Computed values

K₃RbPd₂H₄ (space group Amm2, no. 38); LDA; m_e* 0.30 m₀
Pb3Zn3Se5Te (space group P3m1); r²SCAN+rVV10; m_e* 0.82 m₀